Computed values

Q: What does rev-vdW-DF2 give for the band of the torsion of OH bonded to Si (mixed with the bend of HfH bonded to five C, N and O; the lower in wavenumber of 2 such; one mode per cell) at the reacting site after the step O-Hf(C5H5)(NMe2)2* → O-HfH(C5H5)(NMe2)* + MeN=CH2 (earlier: HfCp(NMe2)3 binds at O-H and loses NMe2 as HNMe2) on SiO2(101) (α-cristobalite, 4.9 single silanols/nm²) (1.6 nm² cell) (remark: not checked against measurements; the product may have lower forms; less sure, as it couples to atoms that were held)?
A: The surface-normal component of the infrared intensity per cell is 15 km/mol.

Task: estimate the DFT (r2SCAN) result for an O atom (neighbours Ga at 1.87 Å (which has 4 O), Ga at 1.87 Å (4 O), In at 2.11 Å (5 O); 2.53 Å from the defect) at an O vacancy holding one H (charge +1; as H on metal; the missing O was bonded to 3 In and 1 Ga; nearest metals In at 2.1 Å, In at 2.2 Å, Ga at 2.3 Å, In at 2.3 Å and Ga at 3.3 Å) in InGaZnO4 in the amorphous phase (remark: not checked against measurements; a learned potential made the glass; without the cell's charged background, about 0.2 eV higher per unit of positive charge; with the core hole its sign may differ).
Answer: initial-state O 1s core-level binding energy shift relative to the O average in the defect-free film 0.85 eV and initial-state chemical shift of the O 1s XPS binding energy from the same atom's defect-free value 0.41 eV

Task: estimate the HSE06 on r2SCAN+rVV10 geometries result for Pca2₁ Hf0.5Zr0.5O2 with 12.5% Gd on cation sites, compensated by vacancies on 3.12% of O sites (stress-free, one quasi-random Hf14Zr14Gd4O62 cell) (remark: not checked against measurements; 4f levels left out).
Answer: theoretical band-gap energy (counting any defect levels) 5.27 eV

Task: estimate the PBEsol (partly with r2SCAN force constants) + T-matrix and Boltzmann transport result for the Sb_Ge defect in rutile germania (charge +1, no free-carrier scattering, averaged over directions) (remark: the same calculation in r2SCAN missed its lab check on dopants that give free carriers; the defect's scattering is probably a little low).
Answer: κ_lat(300 K) at a defect concentration of 1×10¹⁷ cm⁻³ 44.9 W/m·K, 300 K lattice thermal conductivity at a defect density of 1E18 cm-3 44.9 W/m·K, κ_lat(300 K) at a defect concentration of 1×10¹⁹ cm⁻³ 44.4 W/m·K, lattice thermal conductivity at 300 K for a defect concentration of 1 × 10²⁰ cm⁻³ 40.8 W/m·K and kL (300 K, defect conc. 1e21 cm⁻³) 27.4 W/m·K

Q: What does r2SCAN on r2SCAN+rVV10 geometries give for a C atom (in a molecule with no bond to the surface; bonded to 2 H and 2 C; one of 2 alike) of intact adsorbed Ru(EtCp)2 on bare NiAl(110) (coverage 1.08 per nm²) (remark: the hole is probably overscreened in this small cell)?
A: The atoms-in-molecules (AIM) charge on C with the core vacancy present and its charge counted is -1.08 e and the ΔN_Bader of the adsorbate (core-hole state minus ground state, overestimates charge transfer) is 0.29.

Task: estimate the ωB97M-V//ωB97X-D3(BJ) result for gaseous TaCl3(OEt) (name: trichloro(ethoxo)tantalum) (remark: not checked against measurements).
Answer: vertical IP 7.27 eV, adiabatic IE 6.42 eV and vertical EA 0.83 eV

Task: estimate the hybrid DFT (HSE06) result for interstitial oxygen in amorphous indium zinc oxide (In:Zn = 5:1) (at a site where it rests at charge 0 as a peroxide ion, with O bonded to In at 2.11 Å, In at 2.27 Å, and O bonded to Zn at 2.15 Å, In at 2.23 Å, In at 2.23 Å) (remark: a learned potential made the glass; not checked against measurements, and a related check on crystals missed; a single hole may be bound too weakly; one site in one model).
Answer: effective Hubbard correlation energy U of the defect -1.41 eV

Q: What does DFT (PBEsol) give for the 1/2⟨111⟩ 71° mixed dislocation in V [Im-3m] (Burgers vector 1/2⟨111⟩, line along ⟨111⟩, glide plane (110), dipole array with cores 21 Å apart) (remark: not checked against measurements)?
A: The dislocation core energy per unit length (core radius rc = b) is 0.251 eV/Å, the line energy of the dislocation, sum of core energy and elastic strain energy is 0.540 eV/Å, the prelogarithmic factor Kb²/4π is 0.175 eV/Å and the dislocation excess volume per unit length is -0.3 Å³/Å.

Task: estimate the r2SCAN+rVV10 result for a single H adatom on bare Si(100), with buckled dimers (p(2×2)).
Answer: closest Si separation at the diffusion saddle point (lowest-barrier hop) 1.81 angstrom, adatom height at the transition state of the easiest hop, relative to the clean surface's outermost atom 0.85 angstrom and abs(μ_spin) on the adatom (Hirshfeld, easiest-hop saddle) 0.00 μ_B

Task: estimate the RPBE//rev-vdW-DF2 result for the reaction SiF3* → SiF2* + F* on Ru/Si-terminated CsCl-type RuSi(110).
Answer: barrier height from the adsorbed reactant to the transition state 0.90 eV

Q: What does ωB97M-V//PBE0-D3(BJ) give for the gas-phase reaction AlH2(CH3) → AlH2 + CH3 (remark: not checked against measurements)?
A: The heat of reaction, ΔH, at 298 K is 354.3 kJ/mol.

Task: estimate the harmonic transition-state theory on RPBE//rev-vdW-DF2 result for the reaction CH3C(CH)N* → CH3CCH* + N* on Si-terminated Mo3Si(110).
Answer: log10(kf/s⁻¹) at 200 °C -1.0, log10(kf/s⁻¹) at 300 °C 1.5, log10(kf/s⁻¹) at 400 °C 3.3 and lg(k_rev/s⁻¹) at 300 °C, site-normalised, unit coverages 6.9